First-principles data

tetragonal MgTi2Pt9 [P4/mmm] | r2SCAN meta-GGA | shear modulus: 108 GPa | Young's modulus: 281 GPa | Poisson ratio: 0.30 | density: 17.2 g/cm³ | hydrostatic bulk modulus: 239 GPa | universal anisotropy index: 0.22
trigonal NiZnSb2 [P-3m1] | r2SCAN meta-GGA | nearest neighbours (Ni–Zn): 2.55 Å | nearest neighbours (Ni–Sb): 2.66 Å
tetragonal Zr2Ru3Al [P4/mmm] | r2SCAN meta-GGA | states at the Fermi level per eV per atom of its element (Zr 4d): 0.21 | states at the Fermi level per eV per atom of its element (Ru 4d): 0.24 | states at the Fermi level per eV per atom of its element (Al 3p): 0.20
monoclinic Sr2LaSe3 [C2/m] | r2SCAN+rVV10 | absorption of a small sphere in water (400 to 700 nm): 4.2 μm²/μm³ | absorption of a small sphere in water (700 to 1350 nm): 26 μm²/μm³
monoclinic CoAl4B2O10 [P2_1/c] | r2SCAN+U | magnetisation: 0.25 T
tetragonal LaZrZn2 [P4/mmm] | r2SCAN meta-GGA | formation energy: -0.27 eV per atom
tetragonal TiNb2Zn [P4mm] | r2SCAN meta-GGA | width of hyperbolic range: 0.00 eV | mean interband ε2 from 800 to 2500 nm: 48
CoCr2Ti3(PO4)6 [P1] | r2SCAN+U | electrons per atom (filled shells, Co 3d): 7.2 | band centre from the valence band top (filled shells, Co 3d): -3.27 eV | electrons per atom (filled shells, Cr 3d): 4.3 | band centre from the valence band top (filled shells, Cr 3d): -2.00 eV | electrons per atom (filled shells, Ti 3d): 1.9 | band centre from the valence band top (filled shells, Ti 3d): -6.46 eV
rhombohedral Mg5Ag5Zn2 [R-3m] | r2SCAN meta-GGA | reflectance (450 nm): 71 % | reflectance (550 nm): 61 % | reflectance (633 nm): 71 % | reflectance (650 nm): 75 %
Ba2Zn3Ge5 [Ibam] | r2SCAN meta-GGA | volume: 22.2 Å³ per atom
tetragonal VFeZn2 [I4/mmm] | r2SCAN meta-GGA | absorption of a small sphere in water (400 to 700 nm): 14 μm²/μm³ | absorption of a small sphere in water (700 to 1350 nm): 5.2 μm²/μm³
tetragonal NbNi12Sn3 [P4/mmm] | r2SCAN meta-GGA | plasma frequency: 2.02 eV | rms Fermi velocity: 2.95 ×10⁵ m/s | resistivity times mean free path: 36.7 ×10⁻¹⁶ Ω m² | lowest plasma frequency: 1.16 eV | highest plasma frequency: 2.33 eV | resistivity times mean free path along best axis: 27.3 ×10⁻¹⁶ Ω m²
filled skutterudite PrFe4Sb12 | r2SCAN meta-GGA | states at the Fermi level: 0.21 per eV per atom
LaOs2 [P63/mmc] | r2SCAN meta-GGA | states at the Fermi level per eV per atom of its element (La 5d): 0.31 | states at the Fermi level per eV per atom of its element (La 4f): 0.098 | states at the Fermi level per eV per atom of its element (Os 5d): 1.11
hexagonal silver fluoride [P6_3/mmc] | r2SCAN meta-GGA | field gradient Vzz (Ag): -5.14 ×10²¹ V/m² | field gradient's asymmetry (Ag): 0.00 | field gradient Vzz (F): 4.05 ×10²¹ V/m² | field gradient's asymmetry (F): 0.00
Ba2CoSi2O7 [P-421m] | r2SCAN+U | electron mass (in the ab plane): 4.6 m_e | electron mass (along c): 5.3 m_e
tetragonal SrPt3As [I4mm] | r2SCAN meta-GGA | formation energy: -0.76 eV per atom
rhombohedral Ce5Mn2B6 [R-3m] | r2SCAN meta-GGA | field gradient Vzz (Mn): 2.06 ×10²¹ V/m² | field gradient's asymmetry (Mn): 0.00 | quadrupole coupling size (Mn): 16.4 MHz | highest NQR line (Mn): 4.92 MHz | field gradient Vzz (B): 0.50 ×10²¹ V/m² | field gradient's asymmetry (B): 0.12
rhombohedral Rb3BiU3Se8 [R-3m] | r2SCAN+rVV10 | spin polarisation of current: 100 %
monoclinic La4CoBi [C2/c] | r2SCAN meta-GGA | quadrupole coupling size (Bi): 103 MHz | highest NQR line (Bi): 16.9 MHz
triclinic C16H15AgClN3 [P-1] | r2SCAN+rVV10 | energy above hull: 253 meV/atom | cohesive energy: 4.91 eV/atom | density: 1.77 g/cm³
orthorhombic ZrTa2Ru2 [Cmcm] | r2SCAN meta-GGA | formation energy: -0.41 eV per atom
Ce3Al [Pm-3m] | r2SCAN meta-GGA | colour CIELAB (L*): 85 | colour CIELAB (a*): -2 | colour CIELAB (b*): 5 | colour CIELAB (C*): 5
trigonal Ca4Pd2Ag3 [P-3m1] | r2SCAN meta-GGA | colour CIELAB (L*): 86 | colour CIELAB (a*): -5 | colour CIELAB (b*): 16 | colour CIELAB (C*): 17
tetragonal SrTiRh [P4/nmm] | r2SCAN meta-GGA | mean interband ε2 from 800 to 2500 nm: 21
LiO2 [P21/c] | r2SCAN meta-GGA | electrons per atom (filled shells, O 2p): 4.3 | band centre from the Fermi level (filled shells, O 2p): -4.79 eV
orthorhombic Sc3TaN4 [Cmmm] | r2SCAN meta-GGA | field gradient Vzz (Ta): -5.79 ×10²¹ V/m² | field gradient's asymmetry (Ta): 0.91 | quadrupole coupling size (Ta): 444 MHz | highest NQR line (Ta): 86.6 MHz
monoclinic SrAg2SnSe2S2 [C2] | r2SCAN+rVV10 | field gradient Vzz (Sn): 1.52 ×10²¹ V/m² | field gradient's asymmetry (Sn): 0.77 | field gradient Vzz (Se): 26.1 ×10²¹ V/m² | field gradient's asymmetry (Se): 0.61 | field gradient Vzz (S): 11.2 ×10²¹ V/m² | field gradient's asymmetry (S): 0.70
orthorhombic TiNb2P [Cmcm] | r2SCAN meta-GGA | interband ε2 (3 eV): 19 | interband ε2 (5 eV): 10
monoclinic CsAsCl6 [C2/c] | r2SCAN+rVV10 shifted to the HSE06 gap | refractive index at 589 nm (at 25° from c): 1.96 | refractive index at 589 nm (along b): 1.96 | refractive index at 589 nm (at 38° from a): 1.98
TlAl2Br8 [C2/m] | r2SCAN+rVV10 | site moments (Tl): 0.16 μB
Ti5Ge3 [P63/mcm] | r2SCAN meta-GGA | shear modulus: 88.5 GPa | Young's modulus: 219 GPa | Poisson ratio: 0.24 | density: 5.92 g/cm³ | hydrostatic bulk modulus: 139 GPa | universal anisotropy index: 0.15